{"compound": "PbI2", "system": "two-dimensional structure, two monolayers in the same orientation, iodine above iodine", "method": "revPBE+D3", "valence band maximum below the vacuum level [eV]": 6.24}
{"compound": "BiSbSe2Te", "system": "two-dimensional structure, bilayer, one layer rotated by 180°, Se directly above Se", "method": "r2SCAN+D3(BJ)", "valence band maximum below the vacuum level [eV]": 5.60}
{"compound": "GaS", "system": "sheet, two layers, turned 180°, S over Ga", "method": "SCAN", "valence band maximum below the vacuum level [eV]": 6.19}
{"compound": "Bi2SSe2", "system": "two-dimensional structure, 2L, parallel, top-layer Se over bottom-layer S", "method": "PBE+D3(BJ)", "valence band maximum below the vacuum level [eV]": 5.60}
{"compound": "WS2", "system": "two-dimensional structure", "method": "r2SCAN+rVV10", "valence band maximum below the vacuum level [eV]": 5.92}
{"compound": "SnZnTe2", "system": "two-dimensional structure, 2L, parallel, top-layer Te over bottom-layer Zn", "method": "PBEsol+D3(BJ)", "remark": "doubtful", "valence band maximum below the vacuum level [eV]": 5.69}
{"compound": "BiSbSeTe2", "system": "sheet, two layers, parallel, Te over Te", "method": "PBE+D3(BJ)", "remark": "doubtful", "valence band maximum below the vacuum level [eV]": 4.89}
{"compound": "GaSe", "system": "two-dimensional structure, 2L, parallel, top-layer Se over bottom-layer Ga", "method": "PBE+D3(BJ)", "valence band maximum below the vacuum level [eV]": 5.46}